First-principles data

Ge(OH)F2-SiH3 + CH3C(O)OOH reaction in water (Ge-Si bond oxidation, cluster model of SiGe), 3 further explicit waters, etchant at 1 mol/L, multistep oxidation / ωB97M-V/SMD//B3LYP-D4 (remark: this method missed its lab check; no saddle was found, so a constrained structure stands in for it) / electronic energy of the first transition state relative to the separated reactants (Si-O forms, Ge-Si breaks and 2 H transfers) -14.8 kJ/mol
gaseous IrFCl3, name: trichlorofluoroiridium / binary-encounter-Bethe (BEB) theory on G0W0 levels//ωB97X-D3(BJ) (remark: not checked against measurements) / peak total electron-impact ionization cross section 16.3 Å² / electron energy at the peak of the ionization cross section 78 eV
a-InZnO (In:Zn = 1:1), O atom (bonded to 4 In; 3.55 Å from the defect) at an O vacancy (charge 0; the missing O was bonded to 2 In and 2 Zn; nearest metals In at 1.7 Å, In at 2.0 Å, Zn at 2.1 Å, Zn at 2.5 Å and In at 3.6 Å) / HSE06 on r2SCAN geometries (remark: such values missed their lab check; a learned potential made the glass) / quadrupole coupling C_Q of ¹⁷O -3.17 MHz
bare Cu(111), surface Cu atom (bonded to 9 Cu, and to Cl of the adsorbate; level with the adsorbate-free surface's top heavy atom; one of 4 alike) beside intact adsorbed WCl5, coverage 1.14 per nm² / r2SCAN ΔSCF on r2SCAN+rVV10 geometries (remark: its lab check passed, but had no case like this; may be in another magnetic state) / core-level Cu 2p3/2 binding energy (from the Fermi level, calibrated to one measured line) 931.91 eV / core-level Cu 2p3/2 binding-energy shift (relative to the substrate's own line) -0.90 eV / initial-state part of the Cu 2p3/2 shift (relative to the substrate's own line) -0.28 eV / final-state (screening) part of the Cu 2p3/2 shift (relative to the substrate's own line) -0.62 eV
a-InZnO (In:Zn = 1:2), In atom (bonded to 5 O and 1 H; to 6 O without the defect; 2.37 Å from the defect) at an O vacancy with one H 2.5 Å away (charge -1; as H on metal; the missing O was bonded to 1 In and 3 Zn; the metals nearest to the vacant site are In at 1.6 Å, Zn at 1.8 Å, Zn at 1.8 Å, Zn at 2.1 Å and In at 3.4 Å) / LAK on r2SCAN geometries (remark: such values missed their lab check, which had only other elements; a learned potential made the glass; it may ionize in a larger cell; metals trap two of the electrons, and in HSE06 such forms are almost never as stable as charge +1) / quadrupole coupling C_Q of ¹¹⁵In 276 MHz
SiO2 on Si0.75Ge0.25(110) strained to Si, Si dangling bond (backed by three Si, a centre of the Pb family) near the interface, 0.9 Å into the Si0.75Ge0.25 from interface 1, total charge -1, reaction: Si-H + H in a bond of the channel → bare Si + H2 / DFT (r2SCAN) (remark: one path at one site in one model; the bonds that change differ from those named; the same calculation in HSE06 missed its lab check) / forward barrier 0.67 eV / reverse barrier 0.88 eV / reaction energy (final less initial state) -0.21 eV
F⁻-mediated splitting of NbO(OH)2-ONbO(OH)2 (Nb2O5 model cluster) at its Nb–O bond under aqueous conditions, 3 further explicit waters, etchant at 1 mol/L, a path on which the metal first binds the new group / ωB97M-V/SMD//B3LYP-D4 (remark: this method missed its lab check; rough, as its top isn't a saddle; the metal has fewer neighbors than in many solids, so may react far more easily than its film; the metal may hold too few waters; ωB97M-V's barriers on metals are below measured ones; forms with a further bridge, which can be much lower, were left out) / Gibbs energy barrier at 25 °C (largest rise from the reactants or any minimum reached first) 43.1 kJ/mol / log10 of the Eyring rate per bond in s⁻¹ (25 °C, 1 mol/L of etchant) 5.3
A-type La2O3, antimony dopant on a lanthanum site, charge +1, spin 1/2, about C3v symmetry, nucleus: La with 7 O at 2.34 to 2.66 Å, 3.65 Å from the atom with the most spin, mean of 3 alike / DD-PBE0 on HSE06 geometries (remark: this charge is never the stable one) / net spin on the atom (in its Voronoi cell) 0.002 electrons
monoclinic HfO2, complex of a sulfur dopant on an oxygen site and a niobium dopant on a hafnium site, charge 0, spin 1/2, on the O site with 3 Hf at a mean 2.08 Å, about C1 symmetry, nucleus: S with 1 Nb at 2.31 Å and 2 Hf at 2.38 to 2.53 Å, part of the defect, 2.31 Å from the atom with the most spin / PBEsol on HSE06 geometries / net spin on the atom (in its Voronoi cell) 0.034 electrons
hydroxyl-covered anatase TiO2(001) with a terminal OH density of 4.7 × 10¹⁴ cm⁻², surface O atom (bonded to Ti, and to Ta of the adsorbate; accepting an H bond from O; 0.1 Å above the adsorbate-free surface's top heavy atom) beside the adsorbed product of the step O-H* + Ta(NMe2)5 → O-Ta(NMe2)4* + HNMe2, coverage 0.78 per nm² / HSE06 ΔSCF on r2SCAN+rVV10 geometries (remark: its lab check passed, but had no case like this; the real surface's full reconstruction is left out; the product may have lower forms) / core-level O 1s binding energy (from the vacuum level of the adsorbate-free surface, calibrated to one measured line) 535.50 eV / core-level O 1s binding-energy shift (relative to the substrate's own line) -0.25 eV
H-saturated Si(100)-2×1 (two H per dimer, one on each Si), band of the Si-H stretch of SiH bonded to three Si (3 modes per cell) at the reacting site before the step Si-H* + CoCp2 → Si-C5H5* + CoH(C5H5), 1.2 nm² cell / rev-vdW-DF2 / mean length of the stretching bonds 1.505 Å
cubic Y2O3 in Ia-3, complex of a hafnium dopant on an yttrium site and a fluorine dopant on an oxygen site, charge 0, on the Y site with 6 O at 2.25 to 2.33 Å, atom: O with 1 Hf at 2.07 Å and 3 Y at 2.33 to 2.40 Å, 2.1 Å from the defect / DFT (r2SCAN) / Bader charge of O (ground state) -1.45 e / change in the Bader charge of O (from the perfect crystal) 0.02 e
aqueous [NbO(C2H4NO2)(C2H5NO2)(OH)2], distorted octahedral, singlet, ligand bound by 1 amine N and 2 carboxyl O, protonated at amine N; ligand, in any protonation state: glycinate / ωB97M-V/SMD//B3LYP-D4 with no outer waters / lowest Wiberg bond order from Nb to the ligand's carboxyl O 0.27 / highest Wiberg bond order from Nb to the ligand's carboxyl O 0.48 / Wiberg bond order from Nb to the ligand's amine N 0.34 / Wiberg bond order from Nb to oxo 1.84 / lowest Wiberg bond order from Nb to hydroxide 0.74 / highest Wiberg bond order from Nb to hydroxide 0.87
wurtzite AlN with Zn on 12.5% of the cation sites and W on 4.17% of the cation sites, stress-free, one quasi-random Al40Zn6W2N48 cell, uniform polarization reversal through the layered hexagonal structure / r2SCAN+rVV10 (remark: this method missed its lab check; real films switch at far lower fields) / intrinsic coercive field from the path's steepest slope (forward) 24.3 MV/cm / intrinsic coercive field from the path's steepest slope (backward) 24.4 MV/cm
GaN(0001) with a mixed termination of 75% Ga–OH and 25% Ga–H2O, after Br replaces 8.6 × 10¹⁴ OH per cm², reaction OH(surface) + 1/2 Br2(g) → Br(surface) + 1/2 O2(g) + 1/2 H2(g), 1.05 nm² cell / RPBE//r2SCAN+rVV10 (remark: not checked against measurements; a rebuilt layer, which a real surface needn't reach; the polar slab has an unscreened field; the starting surface has a lower form) / mean reaction energy (from zero up to this coverage) 1.62 eV
isolated Rh adatom at the B-type step (triangular microfacet) on Ir(111) / r2SCAN+rVV10 (remark: this method missed its lab check on barriers; the program warned about an electronic state) / hopping barrier on the upper terrace 0.238 eV / hopping barrier along the step's foot 0.735 eV / barrier for descending the step by a hop, from its upper edge 0.486 eV / barrier for descending the step by exchange, from its upper edge 0.796 eV
the reaction Si2H6* + Cl* → SiH3SiH2* + HCl* on Si/Ti-terminated Ti5Si3(0001) / harmonic transition-state theory on r2SCAN+rVV10//rev-vdW-DF2 (remark: the same calculation in rev-vdW-DF2 missed its lab check on barriers; run without spin, with rev-vdW-DF2's change with spin added; the program warned about an electronic state; a much lower path may exist) / log10 of the forward rate constant in s⁻¹ (200 °C, per site at unit coverages) -22.2 / log10 of the forward rate constant in s⁻¹ (300 °C, per site at unit coverages) -15.9 / log10 of the forward rate constant in s⁻¹ (400 °C, per site at unit coverages) -11.5 / log10 of the backward rate constant in s⁻¹ (300 °C, per site at unit coverages) 4.4
amorphous InGaZnO_x (In/Ga/Zn molar ratio 1/1/2), Zn atom (bonded to 4 O; 2.52 Å from the defect) at interstitial H (charge -1; as a hydroxyl; nearest metals Zn at 2.5 Å, Ga at 2.5 Å, Zn at 2.6 Å, Ga at 2.7 Å and Zn at 2.8 Å) / DFT (r2SCAN) (remark: not checked against measurements; a learned potential made the glass; metals trap two of the electrons, and in HSE06 such forms are almost never as stable as charge +1; includes a lasting rearrangement of the glass; without the cell's charged background, about 0.2 eV higher per unit of positive charge; with the core hole its sign may differ) / initial-state Zn 1s binding-energy shift (relative to its element's mean in the defect-free film) -0.36 eV / initial-state Zn 1s binding-energy shift (relative to the same atom without the defect) 0.08 eV
outdiffusion of atomic oxygen at the nickel/silicon-terminated NiSi(010) surface, axes b < a < c, 1.7 O atoms/nm², from its most stable site 2.15 to 4.3 Å deep to that up to 2.15 Å deep / rev-vdW-DF2 (remark: not checked against measurements; metastable, as a structure with a displaced host atom lies lower; rough, as the saddle is mainly a motion of other atoms; the saddle leads to a state with a displaced host atom) / zero-point correction to the barrier -0.02 eV / rate prefactor (300 °C) 5.9e+12 s⁻¹
isolated W(ads) on biaxially strained Rh(111) (ε = −1.5%, compressive) / DFT (PBEsol) (remark: not checked against measurements) / hopping diffusion barrier in the easiest direction 0.442 eV
W in Im-3m, Ga on W's site at the ⟨100⟩ edge dislocation, Burgers vector ⟨100⟩, line along ⟨011⟩, glide plane (011), one defect per 8.9 Å of line / DFT (PBEsol) (remark: the same calculation in r2SCAN missed its lab check) / binding energy to the dislocation (positive if they attract) 1.70 eV
NbSi2 in P6222, gold diffusion via vacancies, on Nb's site, paired with a vacancy of Nb, rich limits set by the pure elements or spontaneous vacancies, ignoring other compounds / optB86b-vdW on r2SCAN geometries (remark: the same calculation in r2SCAN missed its lab check; an upper bound; diffusion in real samples may be far faster) / activation energy of diffusion with equilibrium vacancies (Nb-rich) 8.26 eV / activation energy of diffusion with equilibrium vacancies (Si-rich) 6.66 eV
Sn-alloyed RP Sr5Ti4O13 (2 Ti → Sn per 2 f.u.), lowest arrangement found, stress-free, space group Cc, the ideal Ruddlesden-Popper cell's axes a ≤ b, single domain at 0 K and fixed strain / DFT (PBEsol) (remark: the same calculation in r2SCAN+rVV10 missed its lab check; functionals disagree over twofold along one direction; functionals disagree on whether it's polar; the cell is polar, so this may be a frozen ferroelectric's response) / mean static permittivity 104 / static permittivity along a 142 / static permittivity along b 142 / static permittivity along c 28.3
a-InZnO (In:Zn = 1:5), Zn atom (bonded to 4 O at 1.93 to 2.01 Å) (the higher in coupling of 2 such), defect-free, quenched sample 4 / DFT (r2SCAN) (remark: such values missed their lab check; a learned potential made the glass) / quadrupole coupling C_Q of ⁶⁷Zn 5.4 MHz / field-gradient asymmetry η 0.37